DFT (PBEsol) gives perovskite potassium tantalate (-3.6% equibiaxial strain in (001), other strain components zero) an average electron effective mass of 0.37 m_0. In the lab, unstrained KTaO3 (perovskite, Pm-3m) shows an electron mass of 0.69 m_e.